Computed values

Crystal  Space group  System  Functional  Remark  Result
tetragonal FeLaCN  P4/nmm  Ga-for-Fe substitution (Ga_Fe), substituted fraction x = 1/8  PBEsol+DMFT  -  highest long-lived on-site d-electron moment in the paramagnetic (PM) phase 0.772 μB; largest instantaneous d-shell magnetic moment 1.941 μB
tetragonal Mo4Zr  I4/m  -  SG4  -  electronic DOS in a window of about ±0.2 eV centered on the Fermi energy 0.577 states/eV per atom
monoclinic GaZn2AgSe4  Pm  Co-for-Ga substitution (Co_Ga), substituted fraction x = 1/4  r2SCAN+rVV10  doubtful: it includes the strain energy of another functional's geometry  energy of substitution 1.12 eV
tetragonal CuRh2W  I4/mmm  -  WC  -  calculated band-gap energy 0.00 eV
Cd3HgSe4  Pmn21  (010) surface, 14.9 Å film  Stillinger-Weber (force field)  -  specific surface energy 0.57 J/m2
FePt2Au  R-3m  (11-20) surface, 6.9 Å film  HSE06  doubtful: it includes the strain energy of another functional's geometry  specific surface energy 1.59 J/m2
monoclinic AuPd2  C2/c  (001) face, t_film = 4.6 Å  LDA  -  electronic DOS in a window of about ±0.2 eV centered on the Fermi energy 1.804 states/eV per atom
trigonal Ga2NbZr3C2  P3m1  -  r2SCAN  -  average volume per atom 16.3 Å³/atom
CrRh3  Pm-3m  -  PBEsol+DMFT  -  highest long-lived on-site d-electron moment in the paramagnetic (PM) phase 1.670 μB; largest instantaneous d-shell magnetic moment 2.637 μB; ratio of the quasiparticle effective mass to the band mass 2.447
cubic AlCu2Pt  F-43m  (110) face, t_film = 6.3 Å  WC  doubtful: it includes the strain energy of another functional's geometry  specific surface energy 1.81 J/m2
ScInZnN  Cmcm  -  r2SCAN  -  calculated band-gap energy 0.00 eV
orthorhombic Zn2Ca2Sr3Ba5  Imm2  -  PET-OMat-S (machine-learned potential)  -  bulk modulus 12 GPa
rhombohedral AuCo2Sc4  R-3m  (0001) face, t_film = 14.2 Å  r2SCAN+rVV10  -  electronic DOS in a window of about ±0.2 eV centered on the Fermi energy 0.602 states/eV per atom
tetragonal AlPt5Si  P4/mmm  neutral Si vacancy (V_Si), 28-site supercell  r2SCAN  -  electronic DOS in a window of about ±0.4 eV centered on the Fermi energy 0.604 states/eV per atom
trigonal Sn3TiS8  P3m1  I-for-S substitution (I_S) (site 7 of 8), substituted fraction x = 1/24  r2SCAN+D3(BJ)  -  unit-cell edge length a 3.625 Å; cell parameter along the c axis 24.03 Å; average distance from the impurity site to the 3 nearest atoms 2.992 Å; change in average atomic volume 2.650 %
tetragonal GaFe8  I4/mmm  neutral Fe vacancy (V_Fe) (8-fold site), 27-site supercell, μ_Ga at the Ga-rich limit  r2SCAN  -  defect formation energy 2.01 eV
δ-Al3Pd2  P-3m1  (10-10) face, t_film = 14.6 Å  PET-OMat-S (machine-learned potential)  -  specific surface energy 1.65 J/m2
hexagonal CuPdSr2As2  P-6m2  neutral Pd on the Cu site (Pd_Cu), 24-site supercell  HSEsol  doubtful  electronic DOS in a window of about ±0.4 eV centered on the Fermi energy 0.303 states/eV per atom
orthorhombic Ga2Te5  Cmc2_1  -  BEEF-vdW  doubtful: it includes the strain energy of another functional's geometry  enthalpy of formation -0.23 eV atom⁻¹
orthorhombic NiTa2TiSi4  Pmm2  Hf-for-Ti substitution (Hf_Ti), substituted fraction x = 1/4  PBEsol  -  electronic DOS in a window of about ±0.4 eV centered on the Fermi energy 0.569 states/eV per atom
tetragonal RhMnLaGe2  I-4m2  neutral Rh vacancy (V_Rh), 30-site supercell  PBEsol+DMFT  -  highest long-lived on-site d-electron moment in the paramagnetic (PM) phase 2.938 μB; largest instantaneous d-shell magnetic moment 3.238 μB
monoclinic CoSr3C3P2N  Pm  -  r2SCAN  -  enthalpy of formation -0.46 eV atom⁻¹
Sc4GaC2Bi  P-6m2  -  LDA  doubtful: it includes the strain energy of another functional's geometry  enthalpy of formation -0.66 eV atom⁻¹
ZrS2  -  Se-for-S substitution (Se_S) in a sheet, dopant: Se, 5.56%  r2SCAN+rVV10  -  electron affinity χ 5.25 eV
monoclinic ZnHgMg2SeS3  Cm  -  PET-OMat-S (machine-learned potential)  -  enthalpy of formation -0.91 eV atom⁻¹
rhombohedral GaAl7Co2Rh2Ir4  R-3m  widely separated impurity pair  HISS  doubtful  electronic DOS in a window of about ±0.4 eV centered on the Fermi energy 0.249 states/eV per atom
orthorhombic PbKF2Br  Cmcm  (100) face, t_film = 11.9 Å  vdW-DF-cx  -  calculated minimum direct band gap 3.886 eV
SnAgY  -  (10-10) slab, roughly 8 angstroms thick  vdW-DF-C09  -  calculated band-gap energy 0.00 eV
trigonal BiIn2Ni2  P3m1  -  MS-PBEl  -  electronic DOS in a window of about ±0.2 eV centered on the Fermi energy 0.481 states/eV per atom
tetragonal InZnPd2  P4/mmm  Mg-for-In substitution (Mg_In), substituted fraction x = 1/8  HSE06  -  energy of substitution -0.63 eV
trigonal Al3GaN2P2  P3m1  (11-20) face, t_film = 8.7 Å  HISS  -  calculated minimum direct band gap 2.326 eV
RhPtNiAl3  P4mm  (110) surface, 6.2 Å film  r2SCAN  -  electronic DOS in a window of about ±0.2 eV centered on the Fermi energy 0.451 states/eV per atom